Simulation summary

| compound | symmetry | case | method | result |
|---|---|---|---|---|
| brookite TiO2 | - | -4.5% biaxial strain in the (001) plane, other dimensions held | PBE | average nearest-neighbor distance ⟨dNN⟩ 1.850 Å; shortest bond length from Ti to its first coordination sphere 1.841 Å; longest Ti–neighbour distance in the first coordination sphere 2.014 Å |
| Cr2WMoN4 | Cm, no. 8 | +2.4% biaxial strain in the (100) plane, other dimensions held | PBE | average nearest-neighbor distance ⟨dNN⟩ 2.104 Å; shortest bond length from W to its first coordination sphere 2.113 Å; longest W–neighbour distance in the first coordination sphere 2.176 Å |
| B6N5P | Cm, no. 8 | +2.4% biaxial strain in the (001) plane, other dimensions held | PBE | average nearest-neighbor distance ⟨dNN⟩ 1.621 Å; shortest bond length from P to its first coordination sphere 1.817 Å; longest P–neighbour distance in the first coordination sphere 1.881 Å |
| AgCu2Sb | P3m1, no. 156 | +1.5% uniaxial strain along [11-20], other dimensions held | PBE | average nearest-neighbor distance ⟨dNN⟩ 2.636 Å; shortest bond length from Ag to its first coordination sphere 2.552 Å; longest Ag–neighbour distance in the first coordination sphere 3.297 Å |
| GaInN2 | R-3m, no. 166 | -3.6% biaxial strain in the (0001) plane, other dimensions held | PBEsol | average nearest-neighbor distance ⟨dNN⟩ 2.134 Å; shortest bond length from In to its first coordination sphere 2.249 Å; longest In–neighbour distance in the first coordination sphere 2.249 Å |
| NiAs-type MoN | - | -4.5% uniaxial strain along [0001], other dimensions held | PBE | average nearest-neighbor distance ⟨dNN⟩ 2.136 Å; shortest bond length from N to its first coordination sphere 2.136 Å; longest N–neighbour distance in the first coordination sphere 2.136 Å |
| TiV3O8 | C2/m | +1.5% shear strain between [100] and [010] | PBEsol | average nearest-neighbor distance ⟨dNN⟩ 1.900 Å; shortest bond length from O to its first coordination sphere 1.887 Å; longest O–neighbour distance in the first coordination sphere 1.965 Å |
| Hg4MgSeTe4 | I-4, no. 82 | +1.5% uniaxial strain along [110], other dimensions held | PBE | average nearest-neighbor distance ⟨dNN⟩ 2.790 Å; shortest bond length from Mg to its first coordination sphere 2.826 Å; longest Mg–neighbour distance in the first coordination sphere 2.833 Å |
| orthorhombic Ba2SmCu3O7 | - | +2.4% biaxial strain in the (001) plane, other dimensions held | PBEsol | average nearest-neighbor distance ⟨dNN⟩ 2.111 Å; shortest bond length from Ba to its first coordination sphere 2.788 Å; longest Ba–neighbour distance in the first coordination sphere 2.991 Å |
| Sc2GeSi | Amm2, no. 38 | +1% biaxial strain in the (001) plane, other dimensions held | PBEsol | average nearest-neighbor distance ⟨dNN⟩ 2.633 Å; shortest bond length from Sc to its first coordination sphere 2.734 Å; longest Sc–neighbour distance in the first coordination sphere 2.991 Å |
| Au3Cu3Sn2 | Amm2, no. 38 | -4.5% uniaxial strain along [010], other dimensions held | r²SCAN | average nearest-neighbor distance ⟨dNN⟩ 2.647 Å; shortest bond length from Sn to its first coordination sphere 2.716 Å; longest Sn–neighbour distance in the first coordination sphere 3.202 Å |
| ZrGa2-type TiAl2 | - | +2% uniaxial strain along [010], other dimensions held | PBE | average nearest-neighbor distance ⟨dNN⟩ 2.753 Å; shortest bond length from Ti to its first coordination sphere 2.755 Å; longest Ti–neighbour distance in the first coordination sphere 3.058 Å |